Calculated properties

solid B3N3H6 (SMILES B1NBNBN1), molecules packed in space group P43212, Z(primitive) = 4
functional: r²SCAN+rVV10//rev-vdW-DF2
remark: the same calculation in rev-vdW-DF2 missed its lab check on differences between like compounds; melting and decomposition are ignored
log10 of the vapor pressure in Pa at -100 °C: -2.8
log10 of the vapor pressure in Pa at -50 °C: 0.8
log10 of the vapor pressure in Pa at 0 °C: 3.1
log10 of the vapor pressure in Pa at 25 °C: 4.0
temperature at which the vapour pressure of the solid reaches 1 Torr: 249 K

solid Al(hfac)3, hypothetical P21/c molecular crystal with 4 formula units in the primitive cell, packing taken from the Cr analog
functional: PBE0-D4//rev-vdW-DF2
remark: the same calculation in rev-vdW-DF2 missed its lab check on differences between like compounds; melting and decomposition are ignored; this method overstates metal-organics' vapor pressures, on average over tenfold; a very soft mode may overstate the entropy and pressure
log10 of the vapor pressure in Pa at -25 °C: 2.1
log10 of the vapor pressure in Pa at 25 °C: 5.5
log10 of the vapor pressure in Pa at 75 °C: 7.9
temperature at which the vapour pressure of the solid reaches 1 Torr: 249 K